Simulation summary

Compound & Symmetry & System & Functional & Remark & Result \\
\hline
O adatom on Ir(111) at an hfac precoverage of 1.9×10¹⁴ cm⁻² & - & 1.61 nm² cell, hfac: hexafluoroacetylacetonate & optB88-vdW//rev-vdW-DF2 & the same calculation in rev-vdW-DF2 missed its lab check on clean surfaces & formation energy w.r.t. H2O(g) + H2(g) 0.53 eV \\
oxygen vacancy near the GeO2/Ge(001) interface & - & 2.1 Å into the amorphous GeO2 from interface 1, total charge +1, reaction: Ge-H-Ge → Ge-Ge + H on a nearby anion & r2SCAN + harmonic transition-state theory & one path at one site in one model; only H's modes are counted; no tunnelling; not checked against measurements & KIE (k_H/k_D) of the forward reaction at 125 °C 2.0; KIE (k_H/k_D) of the forward reaction at 400 °C 1.6 \\
amorphous In-Ga-O with In:Ga = 1:2 & - & Ga atom (bonded to 4 O; to 5 O without the defect; 2.25 Å from the defect) at an O vacancy (charge +2; the missing O was bonded to 2 In and 2 Ga; nearest metals In at 2.0 Å, Ga at 2.3 Å, Ga at 2.4 Å, In at 2.5 Å and In at 3.5 Å) & r2SCAN & such values missed their lab check; a learned potential made the glass & ⁷¹Ga quadrupole coupling constant (C_Q) -23.2 MHz; asymmetry η_Q of the quadrupole coupling tensor 0.67 \\
2H-tungsten disulfide & P63/mmc & interstitial H neighboring a Mo substitutional on W, 2H polytype, at the measured lattice, charge +1, atom: S with 2 W at 2.39 to 2.40 Å and 1 Mo at 2.40 Å, 2.4 Å from the defect & r2SCAN ΔSCF & such values missed their lab check, which had only other elements & S 2p binding energy shift with respect to the pristine bulk 0.45 eV; initial-state S 2p binding-energy shift with respect to the pristine crystal 0.50 eV; final-state contribution to the S 2p core-level shift relative to the perfect crystal -0.05 eV \\
am-HfO2 with a surface F concentration of 6.7 at./nm² & - & F atom (bonded to B) of intact adsorbed BF3, coverage 0.84 per nm² & r2SCAN+rVV10 & one small patch, and a learned potential made the glass; the surface is metastable, as it has a lower form & length of the F–B bond 1.33 Å; z − z(top heavy atom of the adsorbate-free surface) -0.3 Å \\
MoCp2Cl2 adsorbed on Mo(110) precovered with 3.4 C2H5 per nm² & - & 1.75 nm² cell & rev-vdW-DF2 & this method missed its lab check on clean surfaces; an adsorbed state may be short-lived; it may split as it lands & adsorption energy (negative values indicate binding) -2.34 eV; change in adsorption energy relative to the clean surface (positive = weaker binding) 0.93 eV \\
MoS2 & - & recoiling S atom, 2H polytype, bonded to 3 Mo, 150-atom cell at 0 K, at r2SCAN+rVV10's lattice, kicked about 3° off [10-10], 65° from pointing at a bonded neighbour, on a line that passes 1.4 Å from the Mo atom 3.7 Å ahead, one trajectory after a recoil of 15.7 eV & r2SCAN molecular dynamics & - & instantaneous KE of the primary recoil (t = 442.45 fs) 0.05 eV \\
HfZrO4 & P-1 & interstitial Mn, an ordered alloy & DD-RSH-CAM & a lower state may be missing; less sure for a partly filled d or f shell; this method missed its lab check & acceptor level (0/1−) above E_v 5.86 eV; acceptor level (0/1−) below E_c 0.67 eV \\
Si–Si bond scission by HF2⁻ in water for the silicon model cluster Si(SiH3)(OH)2–SiH3 & - & 2 further explicit waters, etchant at 1 mol/L, associative path & ωB97M-V/SMD//B3LYP-D4 & this method missed its lab check & gas-phase electronic contribution to the activation free energy at 25 °C -66.2 kJ/mol; implicit solvation term in ΔG‡ (25 °C) 60.2 kJ/mol; ΔZPE‡ at 25 °C 7.5 kJ/mol; thermal enthalpy contribution to the Gibbs free energy of activation at 25 °C 0.1 kJ/mol; −TΔS‡ at 25 °C 50.1 kJ/mol \\
amorphous indium gallium zinc oxide with an atomic ratio of In:Ga:Zn = 10:1:1 & - & O atom (bonded to 4 In; 3.57 Å from the defect) at an O vacancy with one H 2.6 Å away (charge -1; as H on metal; the missing O was bonded to 3 In; the metals nearest to the vacant site are In at 1.9 Å, In at 2.2 Å, In at 2.3 Å, In at 2.9 Å and Zn at 3.2 Å) & r2SCAN & not checked against measurements; a learned potential made the glass; it may ionize in a larger cell; metals trap two of the electrons, and in HSE06 such forms are almost never as stable as charge +1; without the cell's charged background, about 0.2 eV higher per unit of positive charge; with the core hole its sign may differ & initial-state ΔBE(O 1s) vs. the O mean in the defect-free film 0.24 eV; change in the atom's initial-state O 1s binding energy on introducing the defect -0.03 eV \\
a-SiO2 at a surface coverage of 4.1 OH/nm² & - & reaction O-H* + O-B(OiPr)2* → (O)2B(OiPr)* + iPrOH (later ligand exchange; following O-H* + B(OiPr)3 → O-B(OiPr)2* + iPrOH; the grafted B is bonded to one O of the surface), 1.45 nm² cell & r2SCAN+rVV10 & one patch of a glass that a learned potential made & energy of the slab's highest occupied state with respect to vacuum after reaction and desorption of any gaseous byproduct -7.77 eV; lowest unoccupied orbital energy of the slab on the vacuum scale after the step, once any gaseous product has left -1.56 eV; outward dipole moment change Δμ per cell after the reaction step, relative to the surface before it, excluding any gas-phase product -0.05 e Å \\
a shorted capacitor of tetragonal (P4mm) BaTiO3 (001) between Cr(001) electrodes & - & 16 cation planes thick, ending in TiO2 below and BaO above, bcc Cr strained to fit the film, abrupt single-domain model, polarized away from the top interface, reached by spontaneous reversal from the opposite polarity, at the interface that the polarization points toward & r2SCAN+rVV10 & not checked against measurements & O(film)–Cr(electrode) contacts per unit interface area 12.7 per nm²; minimum distance between O in the film and Cr in the electrode 1.88 Å; average contact length d_avg from oxygen in the film to chromium in the electrode 1.88 Å; Ti(film)–Cr(electrode) contacts per unit interface area 31.8 per nm²; minimum distance between Ti in the film and Cr in the electrode 2.68 Å; average contact length d_avg from titanium in the film to chromium in the electrode 2.77 Å \\
Ni2Al3 intermetallic & P-3m1 & vanadium substitutional on Al, the lowest of the inequivalent sites, rich limits set by the pure elements or spontaneous vacancies, ignoring other compounds & RPBE on r2SCAN geometries & not checked against measurements & solution energy of V under Ni-rich conditions, relative to bulk V 0.59 eV; solution energy of V under Al-rich conditions, relative to bulk V 1.58 eV \\
beta-Si3N4 & P63/m & Si on N's site next to interstitial H, on the N site with 3 Si neighbours at a mean 1.74 Å, net spin 0 μB at charge +2 and 1 μB at charge +1, in a metastable form at charge +2 & HSE06 & one charge is never the lowest (negative U); the pair isn't bound at some charges; from an extrapolated curve; such barriers missed their lab check, and real ones can be far lower & classical electron capture barrier at charge +2 from the configuration coordinate diagram 2.36 eV \\
amorphous In-Ga-Zn oxide (In:Ga:Zn = 3:1:1) & - & In atom (bonded to 5 O; 3.37 Å from the defect) at interstitial H (charge -1; as H on metal; nearest metals Ga at 1.8 Å, In at 1.9 Å, Zn at 3.0 Å, In at 3.4 Å and In at 3.4 Å) & r2SCAN & not checked against measurements; a learned potential made the glass; usually not the lowest form at this charge; without the cell's charged background, about 0.2 eV higher per unit of positive charge; with the core hole its sign may differ & initial-state ΔBE(In 1s) vs. the In mean in the defect-free film -0.03 eV; change in the atom's initial-state In 1s binding energy on introducing the defect -0.23 eV \\
oxidative attack of H2O2 together with NH3 on the Si–Si bond of the silicon model cluster SiH2F-SiH3 in water & - & 3 further explicit waters, etchant at 1 mol/L, its parts already together, an alternative to the lowest path found, multistep oxidation & LC-ωPBE-D3(BJ)/SMD//B3LYP-D4 & this method missed its lab check & largest free energy barrier at 25 °C measured from the reactants or any preceding minimum 51.7 kJ/mol \\